Simulation summary

VMgO3 (space group Cmcm), under biaxial strain of +1.6% in the (100) plane, other dimensions fixed | revTPSS | net magnetization: 0.20 Bohr magnetons per atom